When a Li-for-Mg substitution ($\mathrm{Li_{Mg}}$) in potassium magnesium hydride K$_{2}$MgH$_{4}$ in I4/mmm is calculated with r²SCAN with HSE06 band edges (remark: further charges may be stable), the transition level above valence band (+1/-1) is 1.88 eV and the transition level below conduction band (+1/-1) is 2.63 eV.